First-principles data

When perovskite-phase SrTiO$_{3}$ with Ba occupying 1 of the Sr sites in 4 formula units ((001) film at -2% biaxial strain, space group Cmm2, pseudocubic axes a ≤ b) is calculated with PBEsol on r2SCAN+rVV10 geometries (remark: not checked against measurements; for one orientation of the dopants; its symmetry isn't settled), the mean Born effective charge Z*$_{aa}$ of Ti is 7.18 e, the average Z*$_{bb}$(Ti) is 7.16 e, the Born effective charge along c averaged over all Ti ions is 5.72 e, the mean Born effective charge Z*$_{aa}$ of O is -3.26 e, the average Z*$_{bb}$(O) is -3.25 e and the Born effective charge along c averaged over all O ions is -2.80 e. When heavily doped InP (F-43m) with 3.7% substitution of In by C ([C] = 7.3×10²⁰ cm⁻³) (periodic array of neutral dopants, at the undoped r2SCAN+rVV10 lattice, site symmetry 3m, no spin-orbit coupling) is calculated with LAK on r2SCAN geometries (remark: not checked against measurements; another form is close in energy, and other methods may prefer it), the magnetic moment per dopant atom is 1 μ_B, the magnetic moment of the carbon atom is 0.35 μ_B and the magnetic moment on the atoms neighboring C is 0.00 μ_B. We ran LAK on r2SCAN geometries on an O atom (bonded to 2 In, 1 Ga and 1 Zn; 3.03 Å from the defect) at interstitial H (charge +1; as a hydroxyl; nearest metals Ga at 2.3 Å, Ga at 2.5 Å, Ga at 2.6 Å, In at 2.7 Å and In at 3.5 Å) in amorphous In-Ga-Zn oxide (In:Ga:Zn = 2:2:1) (remark: such values missed their lab check; a learned potential made the glass; includes a lasting rearrangement of the glass) and found that its C_Q(¹⁷O) is -3.16 MHz. We ran PBEsol + Boltzmann transport with a constant mean free path on CPbY$_{3}$ [Pm$\bar{3}$m, #221] (r2SCAN lattice parameters and atomic positions) (remark: the same calculation in r2SCAN missed its lab check) and found that its single-band carrier concentration at 295 K from the absolute value of the mean R$_{H}$ is 0.800 ×10²² cm⁻³ and its Hall mobility μ$_{H}$ at 295 K per nanometer of mean free path is 3.55 cm2/V·s. We ran LAK on r2SCAN geometries on a Ga atom (neighbours O at 1.82, 1.85 and 1.89 Å; nearest metal Zn at 2.71 Å; 1.74 Å from the defect) with the most spin in its sphere at an O vacancy (charge +1; the missing O was bonded to 1 In, 1 Ga and 1 Zn; nearest metals Ga at 1.7 Å, In at 2.2 Å, Zn at 3.0 Å, Zn at 3.4 Å and Zn at 3.8 Å) in amorphous InGaZnO4 of low density (5.24 g/cm³) (remark: a learned potential made the glass; this form is never the stable one in HSE06) and found that its atomic s spin population ρ$_{s}$ in the PAW sphere is 0.092 electrons, its atomic p spin population (PAW sphere) is 0.106 electrons and its d-orbital spin population in the atom's PAW sphere is 0.002 electrons. We ran RPBE//rev-vdW-DF2 on the reaction Ir(EtCp)* → Ir(cyclo[C(CHCH3)CHCHCHCH])* + H* on Al/Ir-terminated IrAl(110) and found that its E$_{a}$ from the adsorbed reactant is 0.80 eV. We ran one-shot HSE06 on r2SCAN+rVV10 orbitals and geometries on the 6-cation-layer brookite TiO$_{2}$(001) slab in vacuum (orientation given for a 9.2 × 5.4 × 5.1 Å bulk cell, each surface carrying 3 adsorbed H$_{2}$O per 50 Å²) (remark: not checked against measurements; sensitive to the arrangement of H; one-shot gaps come out too wide in this compound; the k-mesh can miss a band edge) and found that its EA (average of both surfaces) is 3.34 eV and its calculated bandgap (counting any surface states) is 4.3 eV. We ran HSE06 ΔSCF on r2SCAN+rVV10 geometries on a Cl atom (in Cl2H2MoO2; bonded to Mo) of the adsorbed product of the step O-MoCl3(OH)* + H2O → O-MoCl2(OH)2* + HCl (earlier: MoCl5 binds at O-H and loses Cl as HCl, then H2O replaces the grafted group's Cl with OH, releasing HCl) on SiO$_{2}$(101) (α-cristobalite, single SiOH: 4.9 nm⁻²) (surface concentration Γ = 0.61 nm⁻²) (remark: not checked against measurements; the product may have lower forms) and found that its Cl 2p3/2 core-level shift (CLS) from the line of Cl bound to H in gas-phase HCl is -2.10 eV. We ran scalar-relativistic r2SCAN on an isolated pair of neutral V and As atoms (lowest electronic state found, spin-unrestricted) and found that its mean-square total spin ⟨S²⟩ at a distance of 0.6 Å is 0.00, its mean-square total spin ⟨S²⟩ at a distance of 0.7 Å is 0.00, its mean-square total spin ⟨S²⟩ at a distance of 0.8 Å is 0.00, its mean-square total spin ⟨S²⟩ at a distance of 0.9 Å is 0.00, its mean-square total spin ⟨S²⟩ at a distance of 1 Å is 2.01 and its mean-square total spin ⟨S²⟩ at a distance of 1.1 Å is 6.02. We ran PBE0-D3(BJ)//ωB97X-D3(BJ) on gaseous HfI(NMe2)3 (name: tris(dimethylamido)iodohafnium) (remark: not checked against measurements; probably a little low, as the bonds to iodine come out too short; the ion is at best metastable) and found that its anion vertical detachment energy is 1.01 eV. We ran r2SCAN-D4//ωB97X-D3(BJ) on gaseous ZrCpH (name: (cyclopentadienyl)hydridozirconium) (remark: not checked against measurements; a ground state's spin is unsure) and found that its EA (adiabatic) is 0.70 eV and its anion vertical detachment energy is 0.70 eV. We ran DFT-r2SCAN on N-site C in theta-tantalum nitride (remark: a doubtful electronic state; not checked against measurements) and found that its trace of the relaxation volume tensor is 1.6 Å3, its biaxial strain coefficient of the formation energy, (001) plane, tensile strain positive is -80 meV/% and its formation energy change per unit tensile strain under [100] uniaxial stress is -28 meV/%. We ran r2SCAN-D4//ωB97X-D3(BJ) on gaseous Ge(CF3) (name: (trifluoromethyl)germanium) (remark: not checked against measurements) and found that its ionisation energy (vertical) is 8.41 eV, its IP_ad (cation rearranges during geometry optimization) is 7.36 eV, its vertical first electron affinity is 1.77 eV, its EA (adiabatic) is 1.91 eV and its anion vertical detachment energy is 1.98 eV. We ran HSE06 on r2SCAN geometries on a Ga atom (bonded to 5 O; 3.27 Å from the defect) at an O vacancy (charge 0; the missing O was bonded to 3 Ga; nearest metals Ga at 1.5 Å, Ga at 1.7 Å, Ga at 2.7 Å, Zn at 3.1 Å and Zn at 3.2 Å) in amorphous Ga-Zn oxide (Ga:Zn = 1:1) (remark: such values missed their lab check; a learned potential made the glass) and found that its ⁷¹Ga C_Q is -20.2 MHz. We ran r2SCAN+rVV10 on the reaction SiH3CH3(g) → SiH2CH3* + H* (dissociative adsorption) at the two atoms of one dimer (bare Si and bare Si) on bare Si(001)-2×1 surface (surface cell area 2.36 nm²) and found that its Si-Si bond length of the newly formed bond in the product is 2.34 Å and its bond distance of the new H-Si bond in the product state is 1.49 Å. When the reaction O-H* + Ru(tmm)(CO)3 → O-Ru(CO)3(tmm·H)* (Ru(tmm)(CO)3 = tricarbonyl(trimethylenemethane)ruthenium) at a full inhibitor layer of trimethoxy(propyl)silane (bound by Si(nPr)(OMe)3 + H* → SiC5H13O2* + CH4O; 2.3 per nm²), less one molecule per cell, on hydroxylated m-ZrO$_{2}$($\bar{1}$11) slab carrying 4.5 bridging OH per nm² (cell footprint 1.33 nm², gas pressure set to 10 Pa) is calculated with transition-state theory on rev-vdW-DF2//r2SCAN+rVV10 (remark: not checked against measurements; from a constrained structure, not a true saddle; the true top may be higher; with estimated vibrations), the Arrhenius activation energy of the reaction from the adsorbed state at 250 °C is 1.14 eV, the log10(k/s⁻¹) from the adsorbed state at 250 °C is 1.6, the log10(k$_{rev}$/s⁻¹) at 250 °C is 9.5 and the log10 of the forward rate per site in s⁻¹ at 250 °C, ignoring the reverse reaction is -3.2.